DFT results

We ran DFT (r2SCAN) on Pd3FeLi2 in P4/mmm, #123 and found that its shear modulus is 40 GPa and its Young's modulus is 107 GPa.